r2SCAN ΔSCF on r2SCAN+rVV10 geometries predicts that a surface Hf atom (bonded to 6 O, and to F of the adsorbate; 1.1 Å below the adsorbate-free surface's top heavy atom) beside intact adsorbed MoF6 on (001)-oriented monoclinic HfO2 after surface hydroxylation (7.6 × 10¹⁴ OH/cm² in bridging sites) (coverage 0.95 per nm²) (remark: its lab check passed, but had no case like this; at best metastable, as a reacted form is lower; less sure for a transition metal in a compound) has a XPS chemical shift of Hf 4f7/2 from the substrate component of 0.46 eV, a ΔBE_initial(Hf 4f7/2) vs. substrate peak of 0.27 eV and a final-state component of the Hf 4f7/2 CLS (referenced to the substrate line) of 0.19 eV.